compound & symmetry & system & theory & remark & result \\
\hline
HgMg$_{3}$SeTe$_{3}$ & P3m1, #156 & - & r2SCAN & - & lowest optical phonon at the zone centre (negative if imaginary) 22.29 cm⁻¹ \\
AsGaIn$_{2}$PSb & P1, #1 & - & CAM-B3LYP & - & volume 27.4 Å³ per atom \\
S$_{2}$Sn & R$\bar{3}$m, #166 & biaxial ε$_{∥}$ = -1.6%, (0001) plane & r2SCAN+D3(BJ) & - & volume 22.5 Å³ per atom \\
MoNb$_{3}$S$_{8}$ & R3m, #160 & - & r2SCAN+D3(BJ) & - & volume 18.9 Å³ per atom \\
B$_{2}$NP & P$\bar{4}$m2, #115 & - & TPSSh & - & calculated smallest direct gap 1.115 eV \\
Zn2SnGeP4 & I-4 & +2.4% shear strain between [100] and [001] & r2SCAN & - & static dielectric constant 12.6 \\
Mg2HfO4 & C2/m & -2.25% biaxial strain in the (100) plane & r2SCAN & - & lattice constant a 11.21 Å; lattice constant b 3.228 Å; lattice constant c 5.018 Å; density 5.542 g/cm³; mean distance to the nearest neighbour 1.957 Å; shortest distance from Mg to its first shell of neighbours 1.927 Å \\
NiO$_{4}$W & P2/c, #13 & - & r2SCAN & not the ground state & lowest optical phonon at the zone centre (negative if imaginary) 96.29 cm⁻¹ \\
F$_{6}$NO$_{2}$P & C2/m, #12 & P = 1 GPa & SevenNet-l3i5+D3(BJ) (machine-learned potential) & without LO-TO splitting & highest zone-center phonon 2425 cm⁻¹ \\
InPd$_{2}$Sr & R$\bar{3}$m, #166 & - & PBEsol & - & bulk modulus 54 GPa \\
Al$_{3}$BP$_{3}$Sb & P3m1, #156 & - & PBEsol & - & density of states within about 0.2 eV of the Fermi level 0.163 states/eV per atom; shear modulus (Hill average) 29.43 GPa; Young's modulus (Hill average) 78.54 GPa; elastic constant C11 103.1 GPa; elastic constant C12 64.87 GPa; elastic constant C13 48.92 GPa \\
ordered As$_{2}$Se$_{1.5}$Te$_{1.5}$ & Cm, #8 & biaxial ε$_{∥}$ = -2%, (100) plane & rVV10 & - & volume 26.6 Å³ per atom \\
CdHg2ZnS3Se & Pm & - & Stillinger-Weber (force field) & - & transverse speed of sound in a polycrystal 2.110 km/s; elastic Debye temperature 242.4 K \\
At$_{3}$Tl$_{2}$ & I4$_{1}$/amd, #141 & - & PET-MAD-S 1.6 (machine-learned potential) & - & lowest optical phonon at the zone centre (negative if imaginary) 15.99 cm⁻¹ \\
LaRu$_{2}$Zn$_{3}$ & P6/mmm, #191 & - & r2SCAN & - & density 8.685 g/cm³; mean distance to the nearest neighbour 2.690 Å; lattice constant a 5.276 Å; lattice constant c 4.261 Å; mean distance from the Ru site to its 6 nearest neighbours 2.619 Å \\
Co$_{4}$Pd$_{5}$ & I4/mmm, #139 & - & MACE-MPA-0 (machine-learned potential) & - & formation energy 0.06 eV per atom \\